{"formula": "F₆Pb₂Zn", "sg": "I4/mmm, tetragonal", "xc": "DD-r2SCANH", "computed lowest direct bandgap [eV]": 7.589, "median photon energy of the optical transitions [eV]": 11.90}
{"formula": "ClHSTi", "sg": "R3m, rhombohedral", "case": "(0001) in-plane biaxial strain of +1.6%", "xc": "r2SCAN+D3(BJ)", "computed lowest direct bandgap [eV]": 1.489}